Calculated properties

rhombohedral BrEu₂N (R3̄m, No. 166) by DFT (r2SCAN) => theoretical band gap 0.00 eV
spinel In₂MgS₄ by r2SCAN+rVV10 => energy of formation -1.05 eV/atom
tetragonal BaF₆MgPb (I4mm, No. 107) by hybrid DFT (HSE06) => theoretical least direct gap 6.53 eV
monoclinic Au₂Cu₃O₆ (C2, No. 5) by DFT (r2SCAN) => largest atomic moment 0.57 μB, magnetisation 0.00 T